First-principles data

| formula | space group | functional | lowest zone-centre optic mode frequency (negative when imaginary) [cm-1] |
|---|---|---|---|
| ClNNi$_{2}$ | #156 | PET-OMat-S (machine-learned potential) | -59.99 |